Compound  Space group  Case  Method  Remark  Result
B12P6As3BiSb2  No. 6  Vac_{B} (q = 0) center (site 4 of 9), supercell size: 24 atoms  r2SCAN  -  average outward displacement of the defect's nearest neighbors -0.011 Å; maximum displacement of a host atom from its unrelaxed position 0.376 Å
Hf4TiN5  No. 139  O_{i} (q = 0) center, 50-atom supercell, elemental reference states  SevenNet-l3i5 (machine-learned potential)  -  defect formation enthalpy ΔHf -0.82 eV
tetragonal BaNi2As2  No. 139  -  PBE  -  density of states at the Fermi level 0.741 states/eV per atom
VIr3  I4/mmm  neutral Ir vacancy (site 1 of 2), 32-atom cell, Ir-rich  SevenNet-0 (machine-learned potential)  -  defect formation enthalpy ΔHf 2.20 eV
In2GaPAs2  No. 156  (11-20) surface, d_slab = 4.2 Å  SevenNet-0 (machine-learned potential)  -  E_surf 0.40 J m⁻²
ZrGeO4  I41/a  neutral Ge vacancy, 24-atom cell  PBEsol  -  average outward displacement of the defect's nearest neighbors 0.175 Å; maximum displacement of a host atom from its unrelaxed position 0.191 Å
Sn3CGe2  P3m1  (11-20) surface, 8.1 Å film  PBE  -  electron affinity χ 4.20 eV
Sc4AlN5  No. 71  -  PET-OMAD-S (machine-learned potential)  -  atomic volume 10.6 Å^3/atom
CoNiSi4  No. 166  (11-20) surface, d_slab = 7.5 Å  PBEsol  -  E_surf 1.76 J m⁻²
Sn2Si3C4Ge  No. 156  (11-20) surface, d_slab = 3.4 Å  LDA  doubtful: it includes the strain energy of another functional's geometry  E_surf 1.17 J m⁻²
GeSiO4  No. 9  -  MACE-MPA-0 (machine-learned potential)  -  atomic volume 16.4 Å^3/atom
BaPd2SbBi  No. 25  (010) surface, d_slab = 7.3 Å  PBE  -  electron work function 3.68 eV
Cs6Cu2SO  No. 164  -  PBEsol  -  average ε∞ 4.433
HfNbW2C3  R3m  -  PBE  -  unit-cell parameter a 3.143 Å; c-axis lattice parameter 30.29 Å
Rh  -  (111) film, thickness ~11 Å, Ir replacing the outermost Rh atoms  LDA  -  electron work function 5.87 eV
V2W3  No. 12  (110) surface, d_slab = 12.3 Å  PBEsol  -  E_surf 3.57 J m⁻²